First-principles data

At the DD-RSH-CAM level, a Si$_\text{B}$ center in alpha-Li$_{3}$BO$_{3}$ shows a trap level E$_{t}$ − E$_{v}$ (+/-) of 6.99 eV and a trap depth E$_{c}$ − E$_{t}$ (+/-) of 3.02 eV.